Simulation summary

RbK2Bi [P-6m2], (11-20) surface, 12.4 Å film
functional: WC
electron affinity χ: 1.5 eV

Y2CoZn [Fm-3m]
functional: LDA
D(E) averaged from about 0.4 eV below to about 0.4 eV above EF: 0.772 states/eV per atom

Ta2Ru5As [Pbam], Ti substituting for Ta, 1 in 8
functional: r2SCAN
energy of substitution: -0.4 eV

Re8TaTiW4 [Amm2]
functional: r2SCAN
average distance d_avg from Ta to the 8 nearest atoms: 2.734 angstrom

Ba3In8La2Sr3 [I4/mmm]
functional: r2SCAN
V/N: 35 Å^3/atom

AgCa2O6Ru [R3], substitutional strontium on the calcium site (site 1 of 2), sublattice concentration 1/14
functional: PET-OMat-S (machine-learned potential)
energy of substitution: 0.2 eV

MoNbP3Ta [Cm], neutral vacant molybdenum site, supercell size: 36 atoms, reference: pure elements
functional: r2SCAN
defect formation energy: 3.1 eV

hexagonal GaO3Y [P63cm], substitutional selenium on the gallium site, sublattice concentration 1/6
functional: vdW-DF-cx
total spin magnetic moment of the cell: 1 μ_B

Au3In4Sn2 [P3m1], Sb substituting for Sn (site 1 of 2), 1 in 8
functional: PBEsol
remark: doubtful
energy of substitution: 0.4 eV

LaCuO3 [R-3c], Hf substituting for Cu, 1 in 8
functional: PET-OMat-S (machine-learned potential)
energy of substitution: -8.3 eV

Al3ScZr12 [P4/mmm]
functional: OFR2
D(E) averaged from about 0.4 eV below to about 0.4 eV above EF: 1.066 states/eV per atom

delafossite AgInO2 [R-3m], substitutional iridium on the indium site, sublattice concentration 1/7
functional: LDA
remark: doubtful: it includes the strain energy of another functional's geometry
energy of substitution: 2.7 eV

Sc3Mn2CuPb3 [Amm2]
functional: PBEsol+DMFT
long-time d-shell moment in the paramagnet (maximum over sites): 3.428 μ_B
largest instantaneous d-electron local moment: 3.582 μ_B

Cu5Mg (100) [C2/m], 3.9-Å-thick slab
functional: HSE06
calculated electronic band gap: 0.0 eV

Br4GeSr [C2], substitutional gallium on the germanium site, sublattice concentration 1/6
functional: r2SCAN+rVV10
total spin magnetic moment of the cell: 1 μ_B
largest local spin magnetic moment μ_spin: 0.349 μ_B

Ni6SbTe2 (100) [I4mm], 3.8-Å-thick slab
functional: HSE06
work function: 4.6 eV

Li3Ni2O6Sb (010) [C2/m], 13.4-Å-thick slab
functional: LDA+U
IP: 5.5 eV

MgZn7S7Se [P3m1]
functional: HSE06
calculated maximum bandgap in the neighbourhood of the Fermi energy: 2.830 eV
calculated energy gap between occupied and unoccupied states: 2.830 eV

Ge3N8Zr3 [Imm2], neutral vacant germanium site (5-fold site), 28-atom supercell
functional: HSE06
calculated maximum bandgap in the neighbourhood of the Fermi energy: 2.090 eV
calculated energy gap between occupied and unoccupied states: 2.090 eV

Cu3Ge [P63/mmc], Ag substituting for Cu, 1 in 18
functional: r2SCAN
energy of substitution: 0.6 eV

BaF5Y [P4/mmm], neutral vacant barium site, 28-atom supercell
functional: r2SCAN
average outward movement of the atoms coordinating the defect site: 0.122 angstrom
largest displacement magnitude among host-lattice atoms: 0.155 angstrom

Ge12Si3Sn [Pm], neutral germanium on the silicon site (site 3 of 3), 32-atom supercell
functional: r2SCANh
calculated maximum bandgap in the neighbourhood of the Fermi energy: 0.728 eV
calculated energy gap between occupied and unoccupied states: 0.728 eV

Al5PdZr [P4/mmm], substitutional nickel on the aluminum site (11-fold site), sublattice concentration 1/20
functional: r2SCAN
D(E) averaged from about 0.4 eV below to about 0.4 eV above EF: 0.298 states/eV per atom

MoS3SeV [P1], substitutional niobium on the molybdenum site (next to 4 S and 2 Se), sublattice concentration 1/4
functional: HSE06+D3(BJ)
remark: doubtful: it includes the strain energy of another functional's geometry
energy of substitution: -1.1 eV